compound; method; r(Si···I) of the scissile bond in the transition structure [Å]; magnitude of the imaginary vibrational wavenumber at the saddle point, slab kept rigid [cm-1]; net atomic Bader charges summed over the adsorbate in the transition state [e]; ΔZPE‡ (forward) [eV]
dissociation of adsorbed SiI3CH2CHCH2 into SiI2CH2CHCH2* and I* on Si-terminated CoSi2(111); rev-vdW-DF2; 2.83; 35; -1.00; -0.03